Crystal, Space group, Theory, Remark, Result
trigonal zirconium oxide (Zr3O), P321, r2SCAN meta-GGA, -, area-averaged γ of the equilibrium crystal shape (ECS) 1.36 J m⁻²; Wulff area fraction of the main facet family 47 %; flatness of the crystal's equilibrium form 2.02; elongation of the equilibrium crystal shape 1; sphericity of the equilibrium crystal shape 0.85; formation energy E_f of 5 nm NPs -1.240 eV atom⁻¹
orthorhombic Ca9 Cl4 Cu8 O16 Y1, Cmmm, r²SCAN+rVV10, -, area-averaged γ of the equilibrium crystal shape (ECS) 0.55 J m⁻²; Wulff area fraction of the main facet family 71 %; elongation of the equilibrium crystal shape 1
orthorhombic titanium tungsten nitride (Ti3WN5), Cmmm, r2SCAN meta-GGA, -, area-averaged γ of the equilibrium crystal shape (ECS) 1.18 J m⁻²; Wulff area fraction of the main facet family 34 %; flatness of the crystal's equilibrium form 1.11; elongation of the equilibrium crystal shape 1.03; sphericity of the equilibrium crystal shape 0.84; formation energy E_f of 5 nm NPs -1.258 eV atom⁻¹
CsHfSbTe, R3m, r²SCAN+rVV10, -, area-averaged γ of the equilibrium crystal shape (ECS) 0.43 J m⁻²; flatness of the crystal's equilibrium form 1; elongation of the equilibrium crystal shape 1.05; formation energy E_f of 5 nm NPs -0.735 eV atom⁻¹
tetragonal Bi2 Cu4 Ni12 Pb1 Zn6, P4/mmm, r2SCAN meta-GGA, -, area-averaged γ of the equilibrium crystal shape (ECS) 0.61 J m⁻²; Wulff area fraction of the main facet family 73 %; elongation of the equilibrium crystal shape 1
In2S3, Pbcn, r²SCAN+rVV10, with most of the surface rearranged, area-averaged γ of the equilibrium crystal shape (ECS) 0.62 J m⁻²; Wulff area fraction of the main facet family 35 %; flatness of the crystal's equilibrium form 1.12; elongation of the equilibrium crystal shape 1.04; sphericity of the equilibrium crystal shape 0.95; formation energy E_f of 5 nm NPs -0.641 eV atom⁻¹
antiperovskite La3InN, -, r2SCAN meta-GGA, -, area-averaged γ of the equilibrium crystal shape (ECS) 0.96 J m⁻²; Wulff area fraction of the main facet family 43 %; flatness of the crystal's equilibrium form 1; elongation of the equilibrium crystal shape 1; sphericity of the equilibrium crystal shape 0.96; formation energy E_f of 5 nm NPs -0.835 eV atom⁻¹
cubic intermetallic Cu3Sn, Pm-3m, r2SCAN meta-GGA, -, area-averaged γ of the equilibrium crystal shape (ECS) 0.82 J m⁻²; flatness of the crystal's equilibrium form 1; elongation of the equilibrium crystal shape 1; formation energy E_f of 5 nm NPs 0.170 eV atom⁻¹
orthorhombic ordered Rb0.25K0.25Li0.5MnAs, Pmma, r2SCAN meta-GGA, -, area-averaged γ of the equilibrium crystal shape (ECS) 0.22 J m⁻²; Wulff area fraction of the main facet family 80 %; flatness of the crystal's equilibrium form 7.04; elongation of the equilibrium crystal shape 1.02; formation energy E_f of 5 nm NPs -0.618 eV atom⁻¹
NaMg3AlTe5, P213, r²SCAN+rVV10, -, area-averaged γ of the equilibrium crystal shape (ECS) 0.39 J m⁻²; Wulff area fraction of the main facet family 98 %; flatness of the crystal's equilibrium form 1; elongation of the equilibrium crystal shape 1; sphericity of the equilibrium crystal shape 0.91; formation energy E_f of 5 nm NPs -0.811 eV atom⁻¹
CsRh28Te4, P4/mmm, r²SCAN+rVV10, -, area-averaged γ of the equilibrium crystal shape (ECS) 0.68 J m⁻²; Wulff area fraction of the main facet family 77 %; flatness of the crystal's equilibrium form 6.14; elongation of the equilibrium crystal shape 1; sphericity of the equilibrium crystal shape 0.57; formation energy E_f of 5 nm NPs 0.061 eV atom⁻¹
tetragonal Au2 Ir4 K1 Lu2 Sc3, P4/mmm, DFT (PBEsol), -, area-averaged γ of the equilibrium crystal shape (ECS) 0.58 J m⁻²; Wulff area fraction of the main facet family 72 %; flatness of the crystal's equilibrium form 4.86; elongation of the equilibrium crystal shape 1; sphericity of the equilibrium crystal shape 0.61; formation energy E_f of 5 nm NPs -0.670 eV atom⁻¹